## gas-phase reaction BH2I → BI + H2
RPBE//PBE0-D3(BJ) results
remark: the same calculation in ωB97M-V missed its lab check on main-group barriers
activation enthalpy at 298 K (one step): 332.4 kJ/mol